formula  symmetry  case  method  remark  result  expt.
Ga<sub>8</sub>Se<sub>5</sub>Te<sub>3</sub>  -  2D sheet  r2SCAN  doubtful  ionization potential 5.7 eV  -
rhombohedral VZrC<sub>2</sub>  R-3m  -  r2SCAN  -  lattice constant a 3.140 Å; lattice constant c 15.33 Å; density 6.324 g/cm³; mean distance to the nearest neighbour 2.182 Å; shortest distance between two atoms 2.143 Å  -
hexagonal MnSb  P6<sub>3</sub>/mmc  Cr at the Mn position, site fraction 1/16  PBEsol  -  density of states within about 0.4 eV of the Fermi level 0.801 states/eV per atom; spin polarisation near the Fermi level -27.95 %; net spin moment of the cell 45.11 μB; largest spin moment on one atom 2.904 μB  -
Ru2GeSi  P21  Co substituting for Ru (next to 3 Ge, 6 Ru and 4 Si), 1 in 16  r2SCAN  doubtful: the moment doesn't fit the electron count, so bands are partly filled on this k-mesh  calculated gap between filled and empty levels 0.000 eV  -
trigonal In<sub>3</sub>NP<sub>2</sub>(11-20) surface  P3m1  3.9 Å slab  HSE06+D3(BJ)  -  calculated smallest direct gap 2.583 eV  -
monoclinic TiZr<sub>2</sub>HfO<sub>8</sub>  P2  S at the O position (site 2 of 4), site fraction 1/32  HSE03  -  calculated widest gap near the Fermi level 3.581 eV; calculated gap between filled and empty levels 3.581 eV  -
rock-salt HfC(001) surface  -  16.3 Å slab  PET-OMAD-S (machine-learned potential)  -  surface energy 1.9 J/m2  HfC (phase not stated): mean surface energy = 1.825 J/m² (1773 K, multiphase equilibrium)
orthorhombic Al<sub>5</sub>P<sub>4</sub>As(100) surface  Imm2  3.9 Å slab  PBEsol  -  electron affinity 3.8 eV  -
rhombohedral CdGeO<sub>3</sub>(11-20) surface  R-3c  5.3 Å slab  rev-vdW-DF2  -  electron affinity 5.2 eV  -
orthorhombic SnSi<sub>2</sub>Ge<sub>3</sub>(010) surface  Imm2  6.1 Å film with H-terminated surfaces  PBE  -  calculated smallest direct gap 1.057 eV  -
orthorhombic MoTa(100) surface  Cmmm  9.6 Å slab  PBEsol  -  surface energy 3.6 J/m2  -
PdNi3  Pmmm  (110) surface, 4.1 Å film  PBEsol  -  magnetic moment 0.6 μB/atom  -
diamond-cubic Ge(111) surface  Fd-3m  19.7 Å film with H-terminated surfaces  PBE  -  ionization potential 3.9 eV  -
Mg5ZnO6  Cmmm  -  PBEsol  -  lattice constant a 4.222 Å; lattice constant b 12.67 Å; lattice constant c 4.221 Å  -
LuRu2Si2  I4/mmm  neutral Ru-on-Lu antisite, 25-atom cell  PBE  -  mean outward shift of the defect site's first shell of neighbours -0.006 Å; largest shift of a host atom 0.078 Å  -
tetragonal Al<sub>5</sub>Cu<sub>4</sub>Fe  P4/mmm  -  PBEsol  -  lattice constant a 2.940 Å; lattice constant c 14.52 Å; density 5.888 g/cm³; mean distance to the nearest neighbour 2.516 Å; shortest distance between two atoms 2.455 Å  -